Calculated properties

According to PBEsol, a Ru(0001) B step with a triangular microfacet, W at every third edge position and a single Ru adatom at it (remark: the same calculation in r2SCAN+rVV10 missed its lab check on metal adatoms; the added element's arrangement is assumed) has an adsorption energy at the step's foot, from the free atom (negative if bound) of -7.032 eV.
At the HSE06 level, a $\mathrm{Cr_{i}}$ center in BN (F-43m) (remark: a lower state may be missing; this method missed its lab check on levels) shows a zero phonon line (hole capture at charge 0) of 3.00 eV, a relaxation energy (hole capture at charge 0) of 0.66 eV, a mean phonon energy (hole capture at charge 0) of 130 meV, a lower bound on the Huang Rhys factor (hole capture at charge 0) of 5.1, a classical barrier to nonradiative capture (hole capture at charge 0) of 2.05 eV and an emission peak if radiative (hole capture at charge 0) of 2.33 eV.
According to RPBE, V_O near the SiO$_2$/Si$_{0.75}$Ge$_{0.25}$(001) interface, Si$_{0.75}$Ge$_{0.25}$ strained to Si (0.9 Å into the Si0.75Ge0.25 from interface 1, total charge 0, reaction: Si-Si + HF → Si-F + H-Si) (remark: one path at one site in one model; not checked against measurements) has an energy of the transition state relative to the neutral site alone and HF in the gas of 1.28 eV and an energy of the final state relative to the neutral site alone and HF in the gas of -0.74 eV.
According to r2SCAN, $\mathrm{Au_{Si}}$–$\mathrm{Sb_{Si}}$ in diamond cubic Si (Fd-3m) (spin state with total moment 2 μB for defect charge 0 and 1 μB for defect charge -1) (remark: the spin is unsure; the carrier changes its orbital on the way; such barriers missed their lab check, and real ones can be far lower) has a Marcus capture barrier (electron capture at charge 0) of 0.01 eV and a Marcus capture barrier (hole capture at charge -1) of 0.43 eV.
According to RPBE + transition-state theory with a kT/h prefactor, a regular Si-O bond near the boundary between an amorphous SiO$_2$ layer and its amorphous InGaZnO$_4$ underlayer (model 2) (0.8 Å into the amorphous SiO2 from interface 2, total charge 0, reaction: Si-O + H2O → Si-OH + H-O) (remark: one path at one site in one model; an end point may not be fully relaxed; more than one step, with one saddle converged; no saddle lies above both ends; not checked against measurements) has a log10 of the zero-point-corrected forward rate per second (at 125 °C) of 3.0 and a log10 of the zero-point-corrected forward rate per second (at 400 °C) of 7.3.
According to r2SCAN, an O atom (bonded to 1 In, 1 Ga and 2 Zn; 3.69 Å from the defect) at an O vacancy holding two H (charge 0; as two H on metals; the missing O was bonded to 2 In and 2 Ga; nearest metals Ga at 1.8 Å, In at 2.1 Å, Ga at 2.4 Å, In at 2.5 Å and In at 3.6 Å) in non-crystalline InGaZnO$_4$ formed by cooling at 270 kelvin per picosecond (remark: not checked against measurements; a learned potential made the glass; with the core hole its sign may differ) has an initial-state O 1s binding-energy shift (relative to its element's mean in the defect-free film) of 0.60 eV and an initial-state O 1s binding-energy shift (relative to the same atom without the defect) of 0.22 eV.
According to rev-vdW-DF2, cyclo[C(CH$_2$CH$_3$)(SiH)CHCHCHCH](ads) on NiSi(111), Ni/Si-terminated (remark: the surface itself rearranges) has a shortest bond from adsorbate Si to surface Si of 2.38 Å, a shortest bond from adsorbate Si to surface Ni of 2.39 Å, a shortest bond from adsorbate C to surface Si of 1.94 Å, a longest C-C bond length within the adsorbate of 1.55 Å, a C-Si bond length within the adsorbate of 1.97 Å and a Si-H bond length within the adsorbate of 1.51 Å.
According to r2SCAN, a Ga atom (neighbours O at 1.84, 1.89, 1.95, 1.97 and 2.20 Å; nearest metal Ga at 2.74 Å; 4.44 Å from the defect) at an O vacancy (charge +1; the missing O was bonded to 3 Ga; nearest metals Ga at 1.7 Å, Ga at 1.9 Å, Ga at 2.1 Å, Ga at 3.0 Å and Ga at 3.5 Å) in amorphous-phase Ga$_2$O$_3$ (remark: a learned potential made the glass; this form is never the stable one in HSE06) has a net s spin on the atom (in its PAW sphere) of 0.004 electrons, a net p spin on the atom (in its PAW sphere) of 0.004 electrons and a net d spin on the atom (in its PAW sphere) of 0.001 electrons.
According to LDA, polar orthorhombic (Pca21) Hf0.5Zr0.5O2 with Sr on 6.25% of the cation sites and compensating vacancies on 3.12% of the O sites ((111) film at +2% biaxial strain, one quasi-random Hf15Zr15Sr2O62 cell) (remark: not checked against measurements; linear only in small fields) has a mean static permittivity (at fixed strain) of 28.2, a static permittivity normal to the film (at fixed strain) of 30.3, a static permittivity along the long axis a (at fixed strain) of 24.8, a static permittivity along b (at fixed strain) of 27.1 and a static permittivity along the polar axis c (at fixed strain) of 32.7.
At the CCSD(T)//ωB97X-D3(BJ) level, the gas-phase dissociative electron attachment e⁻ + RuClBr → RuCl⁻ + Br (remark: not checked against measurements) shows a thermochemical threshold energy at 0 K of 1.92 eV.
At the PBEsol + Boltzmann transport with a constant mean free path level, LiSr2Ge3 (Pnnm) (r2SCAN structure, axes c < a < b) (remark: the same calculation in r2SCAN missed its lab check; so anisotropic that a polycrystal's value can lie far from the mean; numerically unsure, as it hardly conducts in one direction) shows an ordinary weak-field Hall coefficient at 295 K (negative if electron-like) (field along a) of 1.10 ×10⁻¹⁰ m³/C, an ordinary weak-field Hall coefficient at 295 K (negative if electron-like) (field along b) of 15.8 ×10⁻¹⁰ m³/C, an ordinary weak-field Hall coefficient at 295 K (negative if electron-like) (field along c) of 17.4 ×10⁻¹⁰ m³/C and an ordinary weak-field Hall coefficient at 295 K (negative if electron-like) (averaged over directions) of 11.4 ×10⁻¹⁰ m³/C.
At the r²SCAN ΔSCF level, an O atom (of a hydroxyl; neighbours Ga at 2.01 Å (which has 5 O), Ga at 2.10 Å (5 O), Ga at 2.17 Å (5 O); H at 0.969 Å; 0.97 Å from the defect) at an O vacancy holding two H (charge +2; as one H on metal and a hydroxyl; the missing O was bonded to 1 In and 2 Ga; nearest metals Ga at 2.0 Å, In at 2.0 Å, Ga at 2.5 Å, Zn at 3.5 Å and Ga at 3.5 Å) in amorphous InGaZnO_x (In/Ga/Zn molar ratio 2/3/1) (remark: a learned potential made the glass; without the cell's charged background, about 0.2 eV higher per unit of positive charge) shows a core-level O 1s binding-energy shift (relative to its element's mean in the defect-free film) of 1.34 eV.
According to TASK on r²SCAN geometries, Si3Ge (P-4m2) with Bi on 4.17% of the Si sites (1.5×10²¹ cm⁻³) (ordered alloy, periodic array of neutral dopants, site beside 2 Si and 2 Ge, at the undoped r2SCAN lattice, site symmetry mm2, no spin-orbit coupling) (remark: the same calculation in HSE06 missed its lab check; another form is close in energy, and other methods may prefer it) has a calculated change in the band gap on doping (between the host-like band edges) of -0.038 eV.
According to r2SCAN, an In atom (with a share of the trapped electrons; neighbours O at 2.14, 2.17, 2.34 and 2.45 Å; nearest metal Zn at 2.62 Å; 1.8 Å from the defect) at an O vacancy (charge 0; the missing O was bonded to 2 In and 2 Zn; nearest metals Zn at 1.7 Å, In at 1.8 Å, In at 2.5 Å, Zn at 2.6 Å and Zn at 3.5 Å) in amorphous In-Ga-Zn oxide (In:Ga:Zn = 1:1:2) (remark: a learned potential made the glass) has a gain of s electrons in the atom's sphere (relative to the same atom without the defect) of 0.18.
At the scalar-relativistic PBE0 level, an isolated Be⁰–Cr⁰ atom pair (lowest-energy state found, with respect to the isolated atoms) (remark: not checked against measurements) shows an interaction energy (0.3 Å apart) of 896.3 eV, an interaction energy (0.35 Å apart) of 612.9 eV, an interaction energy (0.4 Å apart) of 435.9 eV, an interaction energy (0.45 Å apart) of 320.9 eV, an interaction energy (0.5 Å apart) of 242.4 eV and an interaction energy (0.6 Å apart) of 143.1 eV.
At the r²SCAN+rVV10 level, AlEt3 adsorbed on bare cubic TaN(100), distorted (undissociated, 0.65 molecules/nm²) (remark: the thin slab distorts; the surface is metastable, as it has a lower form) shows a net Bader charge on the adsorbate of 0.07 e and a work function change on adsorption of -0.20 eV.